Q: What does DD-RSH-CAM with spin-orbit coupling give for monoclinic Sr₃CaNb₄Si₂O₁₄ (P2₁)?
A: The calculated electronic band gap is 2.5 eV.

Q: What does HSE06 give for CuCd2AlTe4 (I-4)?
A: The calculated electronic band gap is 1.8 eV.

Q: What does r2SCANh give for rhombohedral RaCd₃₀SeS₃₀ (R-3)?
A: The calculated electronic band gap is 1.4 eV.

Task: estimate the HSE06 result for trigonal Na₂Si(PO₄)₂ (P-3).
Answer: calculated electronic band gap 7.0 eV